Compound  Symmetry  Case  Functional  Remark  Result
O in place of one Si atom in the top plane of the Si-terminated NiSi2(111) surface  -  O relaxes off the site  r2SCAN+rVV10 on rescaled rev-vdW-DF2 geometries  the same calculation in rev-vdW-DF2 missed its lab check on pure metals  ΔE for host + H₂O(g) → host with O replacing one Si + H₂(g) + Si(s) 1.20 eV; energy of segregation from the corresponding site 4.6 Å deep to this site (negative if favorable) -0.53 eV
MgCp2 adsorbed on bare bixbyite Y2O3(111)  -  adsorbed as the whole molecule, 0.52 per square nanometre  r2SCAN+rVV10  partly dissociated, with a bond stretched by over 18%  surface deformation energy 0.52 eV; deformation energy of the adsorbate 1.68 eV; ΔE_int of the deformed adsorbate and slab -4.47 eV; dispersion component of the adsorption energy from the nonlocal correlation functional -0.55 eV
ZnGaInO₄  P2/m, #10  H interstitial complexed with a F interstitial (Hᵢ–Fᵢ), Ga and Zn ordered in rows, charge 0, C1 symmetry, local vibrational mode: the 3rd highest of 6, a bend or wag of H across its bond to O  RPBE at r2SCAN's lattice  -  harmonic mode frequency ω (84-site supercell, Brillouin zone sampled at one point) 840 cm-1
amorphous In-Ga-Zn oxide (In:Ga:Zn = 1:3:2)  -  Ga atom (bonded to 4 O at 1.80 to 1.85 Å), defect-free, quenched sample 7  LAK on r2SCAN geometries  such values missed their lab check; a learned potential made the glass  ⁷¹Ga quadrupolar coupling constant C_Q -9.0 MHz